First-principles data

When orthorhombic Ni5GaAs2 in Immm is calculated with DFT-r2SCAN, the average QTAIM charge of Ni is -0.02 e, the average QTAIM charge of Ga is 0.38 e and the average QTAIM charge of As is -0.14 e.

When tetragonal Na4MnCl6F in I-4m2 is calculated with r²SCAN+U+rVV10, the average QTAIM charge of Na is 0.89 e, the average QTAIM charge of Mn is 1.64 e, the average QTAIM charge of Cl is -0.72 e and the average QTAIM charge of F is -0.90 e.

We ran r²SCAN+rVV10 on monoclinic InBr3 in C2/m and found that its average QTAIM charge of In is 1.53 e and its average QTAIM charge of Br is -0.51 e.

When PbAuF4 in P-1 is calculated with r²SCAN+rVV10, the average QTAIM charge of Pb is 1.65 e, the average QTAIM charge of Au is 1.06 e and the average QTAIM charge of F is -0.68 e.